Compound, Symmetry, Case, Theory, Result, experiment
In2Ga2Se3Te, Pm, "sheet, 1 layer", PBEsol+D3(BJ), cleaving energy 0.49 J m⁻², -
N1 Nb1, I4₁md, "S substituting for N, site fraction 1/18", DFT-PBE, ΔE_sub 2.24 eV, -
CsBiF6, -, "(11-20) film, about 8 Å thick", HSE06@PBE, conduction band minimum below the vacuum level 5.98 eV, -
zinc-blende ZnTe, -, "(110) face, 10.6-Å-thick slab", CHGNet 0.3.0 (machine-learned potential), surface energy γ 0.09 J m⁻², "surface energy 0.56 J/m² ((110) face, fracture energy, fracture experiments)"
Hf2ZrTi3C2N4, Amm2, -, DFT-PBE, mixing enthalpy with respect to I4mm HfZr₂CN₂ and I4mm HfTi₂CN₂ 35.88 meV per atom, -
Bi3 Sb1 Te6, Cm, "freestanding sheet, thickness 1 layer", rVV10, conduction band minimum below the vacuum level 4.64 eV, -
sodalite-type MgO, -, "(001) face, 6.6-Å-thick slab", HSEsol, conduction band minimum below the vacuum level 3.51 eV, MgO (Fm-3m): electron affinity 1 eV
1T-SnSe₂, P3̄m1, "freestanding sheet, thickness 1 layer", HSE03, ionisation energy 6.38 eV, -